First-principles data

1. U2CoGe2 (C2/m), (20-1) surface: r²SCAN surface energy 1.0 J/m2
2. Ba3GaO5 (I4/mcm), (101) surface: r²SCAN surface energy 0.6 J/m2
3. Zr6Ru7Al16 (Fm-3m, cubic), (110) slab: r²SCAN+rVV10 surface energy 2.2 J/m2
4. CuMg2GaS4 (Pmn21, orthorhombic), (100) slab: r²SCAN+rVV10 surface energy 0.7 J/m2